Computed values

According to HSE06 band edges on the r2SCAN+rVV10 line-up, a shorted capacitor of polar (Pca21) HfO2 (001) between Ti-ended TiN(111) electrodes (8 cation planes thick, rock-salt TiN strained to fit the film, abrupt single-domain model, polarization counted from cubic fluorite, with 1/2 O added and 1/2 H added for each outermost cation at its top interface, polarized toward the top interface) (remark: this method missed its lab check) has an electron barrier (interface that the polarization points away from) of 1.53 eV, an electron barrier (interface that the polarization points toward) of 1.55 eV, a hole barrier (interface that the polarization points away from) of 4.62 eV and a hole barrier (interface that the polarization points toward) of 4.59 eV.
According to RPBE on r2SCAN+rVV10 geometries, a wurtzite-phase Ga0.67Sc0.33N (0001) layer between two grounded W-terminated WN (0001) contacts (film 8 cation planes thick, ordered alloy with zigzag chains of the rarer cation, NiAs-type WN electrodes strained to fit it, single polarization domain) (remark: the same calculation in HSE06 missed its lab check; an interface reacted) has an electron barrier (interface that the polarization points away from) of 0.96 eV, an electron barrier (interface that the polarization points toward) of 0.96 eV, a hole barrier (interface that the polarization points away from) of 2.18 eV and a hole barrier (interface that the polarization points toward) of 2.18 eV.
According to PBEsol on r2SCAN+rVV10 geometries, an MFM capacitor at 0 V (ferroelectric: tetragonal P4mm KNbO3 (001), both electrodes: Pt (001)) (16 cation planes thick, ending in NbO2 below and KO above, fcc Pt strained to fit the film, abrupt single-domain model, polarized toward the top interface) (remark: the same calculation in HSE06 missed its lab check; a band edge is near the Fermi level in r2SCAN+rVV10, so carriers may spill into the film) has an electron barrier (interface that the polarization points away from) of -0.06 eV, an electron barrier (interface that the polarization points toward) of -0.10 eV, a hole barrier (interface that the polarization points away from) of 1.61 eV and a hole barrier (interface that the polarization points toward) of 1.65 eV.
At the RPBE on r2SCAN+rVV10 geometries level, a shorted capacitor of wurtzite Al0.67Sc0.33N (0001) between Mo(110) electrodes (8 cation planes thick, ordered alloy with zigzag chains of the rarer cation, bcc Mo strained to fit the film, abrupt single-domain model, with Ta in place of the metal of the electrode's first plane at its top interface, polarized toward the top interface) (remark: the same calculation in HSE06 missed its lab check) shows an electron barrier (interface that the polarization points away from) of 0.92 eV, an electron barrier (interface that the polarization points toward) of 1.30 eV, a hole barrier (interface that the polarization points away from) of 2.09 eV and a hole barrier (interface that the polarization points toward) of 1.71 eV.
According to PBEsol on r2SCAN+rVV10 geometries, an orthorhombic (Pca2_1) Hf0.5Zr0.5O2(001) ferroelectric capacitor with Ti-terminated TiN(111) electrodes at zero bias (tFE = 8 cation layers, ordered cations, B1-TiN strained to the FE lattice, abrupt monodomain model, P vs. cubic fluorite) (remark: the same calculation in HSE06 missed its lab check; the film became distorted at an interface) has an electron barrier (interface that the polarization points away from) of 0.78 eV and an electron barrier (interface that the polarization points toward) of 0.31 eV.
At the PBEsol with a finer k-mesh on r2SCAN+rVV10 geometries level, a shorted MIM capacitor with a wurtzite Al0.67Sc0.33N(0001) dielectric and Pt(111) electrodes (8 cation planes thick, ordered alloy (minority cations in zigzag chains), epitaxially strained fcc Pt, ideally abrupt interfaces, single polar domain, Sc replacing 100% of the film's outermost cations at the top interface, P down, away from the top interface) (remark: the same calculation in HSE06 missed its lab check) shows an electron barrier (interface that the polarization points away from) of 1.94 eV, an electron barrier (interface that the polarization points toward) of 1.76 eV, a hole barrier (interface that the polarization points away from) of 0.74 eV and a hole barrier (interface that the polarization points toward) of 0.92 eV.
According to PBEsol on r2SCAN+rVV10 geometries, a shorted capacitor of polar (Pca21) HfO2 (111) between Ru(0001) electrodes (6 cation planes thick, hcp Ru strained to fit the film, abrupt single-domain model, polarization counted from cubic fluorite, with 1/2 H added for each outermost cation at its top interface, polarized away from the top interface) (remark: the same calculation in HSE06 missed its lab check) has an electron barrier (interface that the polarization points away from) of 1.93 eV, an electron barrier (interface that the polarization points toward) of 2.01 eV, a hole barrier (interface that the polarization points away from) of 2.43 eV and a hole barrier (interface that the polarization points toward) of 2.35 eV.
At the PBEsol with a finer k-mesh on r2SCAN+rVV10 geometries level, a shorted MIM capacitor with a wurtzite ZnO(0001) dielectric and Mo(110) electrodes (8 cation planes, bcc Mo adopting the film's in-plane lattice, monodomain film) (remark: the same calculation in HSE06 missed its lab check; an interface reacted; carriers spilled into the film in r2SCAN+rVV10, so barriers and fields reflect a pinned band edge, not the interface) shows an electron barrier (interface that the polarization points away from) of -0.86 eV, an electron barrier (interface that the polarization points toward) of -0.78 eV, a hole barrier (interface that the polarization points away from) of 1.57 eV and a hole barrier (interface that the polarization points toward) of 1.48 eV.
At the spin-polarized r2SCAN+rVV10 on geometries relaxed without spin level, a shorted capacitor of polar (Pca21) Hf0.5Zr0.5O2 (001) on Ti-ended TiN(111) and under Al(111) (8 cation planes thick, ordered alloy, rock-salt TiN and fcc Al strained to fit the film, abrupt single-domain model, polarization counted from cubic fluorite, polarized toward the top interface) (remark: the same calculation in HSE06 missed its lab check; the top electrode is strained by up to 6.9%; an electrode reconstructed) shows an electron barrier (interface that the polarization points away from) of 1.02 eV, an electron barrier (interface that the polarization points toward) of 1.73 eV, a hole barrier (interface that the polarization points away from) of 3.60 eV and a hole barrier (interface that the polarization points toward) of 2.89 eV.
At the HSE06 band edges on the r2SCAN+rVV10 line-up level, a shorted capacitor of polar (Pca21) Hf0.5Zr0.5O2 (001) between Mo(110) electrodes (8 cation planes thick, ordered alloy, bcc Mo strained to fit the film, single domain, polarization counted from cubic fluorite, with Sn in place of all the outermost cations at its top interface, polarized toward the top interface) (remark: this method missed its lab check; an interface reacted) shows an electron barrier (interface that the polarization points away from) of 2.05 eV, an electron barrier (interface that the polarization points toward) of 2.10 eV, a hole barrier (interface that the polarization points away from) of 3.74 eV and a hole barrier (interface that the polarization points toward) of 3.68 eV.
At the r2SCAN+rVV10 level, an orthorhombic (Pca2_1) Hf0.5Zr0.5O2(001) ferroelectric capacitor with O-terminated RuO2(100) electrodes at zero bias (8 cation planes thick, ordered alloy, rutile RuO2 strained to fit the film, abrupt single-domain model, polarization counted from cubic fluorite, with 1 O added for each outermost cation at its top interface, polarized away from the top interface) (remark: the same calculation in HSE06 missed its lab check; sensitive to spin) shows an electron barrier (interface that the polarization points away from) of 3.94 eV, an electron barrier (interface that the polarization points toward) of 2.09 eV, a hole barrier (interface that the polarization points away from) of 0.67 eV and a hole barrier (interface that the polarization points toward) of 2.52 eV.
At the r2SCAN+rVV10 level, a RuAl/Hf0.5Zr0.5O2/RuAl capacitor (polar Pca2_1 (001) film, (110) electrodes, short-circuited) (8 cation planes, ordered alloy, strained CsCl-type RuAl (film lattice), abrupt monodomain, P vs cubic fluorite, +1/2 O per outermost cation at the top interface, P toward the top interface) (remark: the same calculation in HSE06 missed its lab check) shows an electron barrier (interface that the polarization points away from) of 1.61 eV, an electron barrier (interface that the polarization points toward) of 1.64 eV, a hole barrier (interface that the polarization points away from) of 2.99 eV and a hole barrier (interface that the polarization points toward) of 2.97 eV.
At the TASK on r2SCAN+rVV10 geometries level, a shorted capacitor of tetragonal (P4mm) BaTiO3 (001) on SrO-ended SrRuO3(001) and under Ag(001) (TiO2-ended film 17 cation planes thick, cubic perovskite SrRuO3 and fcc Ag in-plane matched to the film, abrupt single-domain, polarization pointing down) (remark: the same calculation in HSE06 missed its lab check; sensitive to spin; carriers spilled into the film in r2SCAN+rVV10, so barriers and fields reflect a pinned band edge, not the interface) shows an electron barrier (interface that the polarization points away from) of -0.01 eV, an electron barrier (interface that the polarization points toward) of 0.22 eV, a hole barrier (interface that the polarization points away from) of 2.64 eV and a hole barrier (interface that the polarization points toward) of 2.41 eV.
According to LDA on r2SCAN+rVV10 geometries, an MFM capacitor at 0 V (ferroelectric: tetragonal P4mm PbTiO3 (001), both electrodes: Ag (001)) (16 cation planes thick, ending in TiO2 below and PbO above, fcc Ag strained to fit the film, abrupt single-domain model, polarized toward the top interface) (remark: the same calculation in HSE06 missed its lab check; the electrode is strained by up to 5.0%; sensitive to the k-mesh; a band edge is near the Fermi level in r2SCAN+rVV10, so carriers may spill into the film) has an electron barrier (interface that the polarization points away from) of 0.89 eV, an electron barrier (interface that the polarization points toward) of 0.04 eV, a hole barrier (interface that the polarization points away from) of 0.71 eV and a hole barrier (interface that the polarization points toward) of 1.55 eV.
According to RPBE on r2SCAN+rVV10 geometries, a shorted capacitor of wurtzite Al0.86Sc0.14N (0001) between Ir(111) electrodes (8 cation planes thick, ordered alloy with zigzag chains of the rarer cation, fcc Ir strained to fit the film, abrupt single-domain model) (remark: the same calculation in HSE06 missed its lab check) has an electron barrier (interface that the polarization points away from) of 1.98 eV, an electron barrier (interface that the polarization points toward) of 2.28 eV, a hole barrier (interface that the polarization points away from) of 1.56 eV and a hole barrier (interface that the polarization points toward) of 1.26 eV.
At the PBEsol on r2SCAN+rVV10 geometries level, a Pca2_1 Hf0.5Zr0.5O2(001) ferroelectric capacitor with Si-terminated CoSi2(001) electrodes under short-circuit boundary conditions (8 cation planes thick, ordered alloy, fluorite-type CoSi2 strained to fit the film, abrupt single-domain model, polarization counted from cubic fluorite, with 1/2 H added for each outermost cation at its top interface, polarized away from the top interface) (remark: the same calculation in HSE06 missed its lab check; the electrode is strained by up to 5.1%) shows an electron barrier (interface that the polarization points away from) of 1.13 eV, an electron barrier (interface that the polarization points toward) of 1.29 eV, a hole barrier (interface that the polarization points away from) of 2.88 eV and a hole barrier (interface that the polarization points toward) of 2.72 eV.